SiH2(NHtBu)2 adsorbed on bare β-Ga2O3(010), associative (non-dissociative) adsorption at 0.49 nm⁻² / r²SCAN+rVV10 (remark: the surface is metastable, as it has a lower form; at best metastable, as a reacted form is lower in r2SCAN+rVV10; a bond of the surface opens) / length of the shortest adsorbate-to-surface N-Ga bond 1.94 Å / length of the shortest adsorbate-to-surface Si-O bond 1.67 Å / largest Δr(Si–N) upon adsorption 0.307 Å / largest Δr(C–N) upon adsorption 0.056 Å / largest Δr(N–H) upon adsorption 0.017 Å